GaAl2P2Sb [I-4m2], (1 0 0) surface, 4.0 Å film by DFT (r2SCAN) -> ionisation energy 5.03 eV
wurtzite-stannite Ag2ZnGeS4, (1 1 0) surface, 10.2 Å film by HSE03 -> ionisation energy 6.09 eV
Ca2HgSn [Fm-3m], (110) surface, 10.7 Å film by hybrid DFT (HSE06) -> ionisation energy 3.27 eV
CdHgSe2 [Cm], (010) surface, 10.8 Å film by rev-vdW-DF2 -> ionisation energy 5.45 eV
InAlTe3 [Cc], (0 1 0) surface, 19.3 Å film by PBEsol+D3(BJ) -> ionisation energy 4.87 eV
SiO2, film, in (10-11) orientation,, about 14 Å thick by DFT (PBEsol) -> ionisation energy 7.00 eV
Ba2Si [Pnma], (0 0 1) surface, 10.0 Å film by hybrid DFT (HSE06) -> ionisation energy 2.09 eV
IrAsTe [P21/c], (1 0 0) surface, 12.4 Å film by HISS+SOC -> ionisation energy 5.29 eV
InNiO3 [R3c], (11-20) surface, 10.4 Å film by HISS -> ionisation energy 7.63 eV
CuZnGaSe3 [Cm], (0 1 0) surface, 5.9 Å film by DFT (PBEsol) -> ionisation energy 5.14 eV
CoAsO4 [Imma], (1 1 0) surface, 8.0 Å film by DFT-LDA -> ionisation energy 6.32 eV
Sr2La4Sn3O2 [I4/mmm], (101) surface, 9.7 Å film by HISS+SOC -> ionisation energy 2.56 eV
Pb3Sn2SeTe4 [I4/mmm], (1 0 0) surface, 8.9 Å film by DFT (r2SCAN) -> ionisation energy 4.60 eV
ZnIn4P4S [R3m], (11-20) surface, 4.1 Å film by WC -> ionisation energy 5.42 eV
SrPb2F6 [Immm], (0 0 1) surface, 6.2 Å film by HLE16 -> ionisation energy 7.76 eV
KScSe2 [R3m], (11-20) surface, 17.7 Å film by optB88-vdW -> ionisation energy 4.51 eV
Hf2ZrSnS8 [C2/m], sheet, 1 layer by HSE06+D3(BJ) -> ionisation energy 7.21 eV
ordered In0.5Ga0.5As0.25Sb0.75 [P3m1], (11-20) surface, 4.4 Å film by hybrid DFT (HSE06) -> ionisation energy 5.55 eV
ordered In0.8Ga0.2P0.8As0.2 [I-4m2], (1 0 0) surface, 8.2 Å film by DFT (PBEsol) -> ionisation energy 5.08 eV
Fr2PtI6, (111) film, about 13 Å thick (on the ordered crystal's own axes) by DFT (r2SCAN) -> ionisation energy 5.60 eV
Cs2PbCl2At2 [I4/mmm], (1 0 0) surface, 14.1 Å film by DFT-LDA -> ionisation energy 5.28 eV
LiBeN [P21/c], (0 0 1) surface, 11.8 Å film by r²SCAN+D3(BJ)-ATM -> ionisation energy 5.10 eV
β-UCdO4, (0 1 0) surface, 7.1 Å film by SOGGA -> ionisation energy 6.68 eV
Sr2ScBiO6 [P21/c], (0 1 0) surface, 11.6 Å film by hybrid DFT (HSE06) -> ionisation energy 6.86 eV
ordered In0.5Ga0.5As [P-4m2], (1 0 0) surface, 14.5 Å film by r²SCAN+D3(BJ)-ATM -> ionisation energy 5.00 eV
ordered PbS0.6Se0.4 [C2/m], (1 1 0) surface, 8.0 Å film by DFT (r2SCAN) -> ionisation energy 4.79 eV
MgZnO2 [Pmc21], (010) surface, 11.2 Å film by HSE06@PBE -> ionisation energy 6.56 eV
ordered Cd0.5Zn0.5S [Cm], (0 1 0) surface, 9.8 Å film by HISS -> ionisation energy 6.98 eV
SrVCoP2 [I-4m2], (1 0 0) surface, 3.8 Å film by hybrid DFT (HSE06) (remark: doubtful) -> ionisation energy 4.45 eV
PbFe2HfO6 [Pmn21], (010) surface, 11.1 Å film by r²SCAN+rVV10 (remark: not the ground state) -> ionisation energy 5.42 eV
ordered Zr0.5Ti0.5I2, Ta_Zr center in a sheet, 1 in 6 by HISS (remark: doubtful) -> ionisation energy 4.54 eV
Ge2Si5 [C2/m], (1 0 0) surface, 15.7 Å film, hydrogen-capped by LAK -> ionisation energy 4.83 eV